YMnB₂ (#62) by r2SCAN => modulus of elasticity in shear 112 GPa, elastic modulus (E) 256 GPa
FeAl2Ge (Immm) by r2SCAN => density 4.60 g/cm^3, crystal binding energy relative to isolated atoms 3.96 eV per atom, density of states at the Fermi energy 0.384 per eV per atom